Computed values

Compound	Case	Functional	Remark	Internuclear distance of the titanium-hydrogen bond [Å]	Shortest Ti–Si bond length [Å]	Ti-Si bond length (max) [Å]	Surface–adsorbate Ti–Si bond length [Å]
bare TiSi$_2$ (001) substrate (C54 phase)	surface Ti atom (bonded to H and 8 Si, and to Si of the adsorbate; 0.1 Å below the adsorbate-free surface's top heavy atom) beside intact adsorbed SiH2(NHtBu)2, coverage 0.64 × 10¹⁴ cm⁻²	r2SCAN+rVV10	the thin slab distorts; the surface is metastable, as it has a lower form; at best metastable, as a reacted form is lower	1.94	2.51	2.85	2.87